{"compound": "RbFeF4", "space_group": "P4/mbm", "method": "r2SCAN with spin-orbit coupling in second variation", "magnetocrystalline anisotropy constant K (r2SCAN) [MJ/m³]": 0.15, "magnetocrystalline anisotropy energy per magnetic atom (r2SCAN) [meV]": 0.086, "orbital contribution μL to the moment of the most magnetic atom in r²SCAN [μB]": 0.009}